Calculations on Zn3AgAl2 (Pm, No. 6) with PBEsol+D3(BJ) (remark: doubtful: it includes the strain energy of another functional's geometry) yield an energy of mixing from Ag2Al and Zn2Al in the Cmcm structure of -1.412 meV/atom.